Calculated properties

[r2SCAN] Ba1 Ga2 K1 N2 Na1 O2 in P2/m: ρ = 4.91 g/cm3, cohesive energy = 4.02 eV per atom
[r2SCAN] LaMg2VN4 in P3121: calculated bandgap energy = 3.07 eV
[r2SCAN] Ir2 Li2 Ni1 Zn1 in Amm2: formation energy per atom = -0.18 eV per atom
[r2SCAN] Ba3C6NF2 in R3m: bulk elastic modulus = 87 GPa